When vanadium atoms randomly occupying titanium lattice sites in orthorhombic titanium disilicide in Fddd (2.9 per 100 lattice sites, or 9% of the Ti sites) is calculated with r2SCAN on PBEsol geometries, the approximate Ti share of the projected DOS at the Fermi level is 74 %, the approximate Si share of the projected DOS at the Fermi level is 17 % and the approximate V share of the projected DOS at the Fermi level is 9 %.